{"formula": "LaY5Al2O12", "sg": "Cm", "xc": "r²SCAN", "remark": "doubtful", "hole eff. mass (directional harmonic avg.) [mₑ]": 1.978}
{"formula": "tetragonal CdSnO₂", "sg": "P4mm", "case": "pressure: 4.5 GPa", "xc": "rev-vdW-DF2", "remark": "doubtful: the gap is so narrow that the bands may be inverted", "hole eff. mass (directional harmonic avg.) [mₑ]": 0.545}
{"formula": "rhombohedral ordered AlAs₀.₅Sb₀.₅", "sg": "R3m", "xc": "revTPSS", "hole eff. mass (directional harmonic avg.) [mₑ]": 0.224}
{"formula": "Rh2O3", "sg": "R-3c", "case": "+1.5% biaxial strain in the (10-10) plane, other dimensions held", "xc": "GGA-PBEsol", "hole eff. mass (directional harmonic avg.) [mₑ]": 2.169, "average in-plane normal stress (+ tensile, − compressive) [GPa]": 7.446}
{"formula": "cubic MgZnSc₄O₈", "sg": "F4̄3m", "case": "+1.2% uniaxial strain parallel to [001]", "xc": "r²SCAN", "hole eff. mass (directional harmonic avg.) [mₑ]": 1.133, "strain energy per atom [meV per atom]": 0.807, "applied uniaxial stress (σ > 0 for tension) [GPa]": 1.969}
{"formula": "GeSi2N4", "sg": "Pm", "case": "+0.5% uniaxial strain along [100]", "xc": "GFN1-xTB (tight binding)", "hole eff. mass (directional harmonic avg.) [mₑ]": 1.998, "strain energy per atom [meV per atom]": 0.174, "applied uniaxial stress (σ > 0 for tension) [GPa]": 0.957}
{"formula": "SnSiO4", "sg": "P2", "xc": "GGA-PBEsol", "hole eff. mass (directional harmonic avg.) [mₑ]": 5.327}
{"formula": "orthorhombic Sb₂SSeI₂", "sg": "Pmn2₁", "case": "-1.2% uniaxial strain parallel to [010]", "xc": "PBE+D3(BJ)", "hole eff. mass (directional harmonic avg.) [mₑ]": 0.996, "strain energy per atom [meV per atom]": 0.415, "applied uniaxial stress (σ > 0 for tension) [GPa]": -0.358}